{"compound": "clean Cu(111)", "system": "surface Cu atom (bonded to 9 Cu, and to S of the adsorbate; 0.1 Å above the adsorbate-free surface's top heavy atom) beside intact adsorbed MeSH, surface coverage 1.14 nm⁻²", "method": "r2SCAN ΔSCF on r2SCAN+rVV10 geometries", "remark": "its lab check passed, but had no case like this", "Cu 2p3/2 core-level binding energy (CLBE, Fermi-level reference, aligned to one measured peak) [eV]": 932.80, "copper 2p3/2 core-electron binding energy shift (ΔCEBE) from the same level in the substrate [eV]": 0.00, "Cu 2p3/2 initial-state shift vs. the substrate line [eV]": 0.08, "Cu 2p3/2 core-level shift from the substrate line (final-state part only) [eV]": -0.08}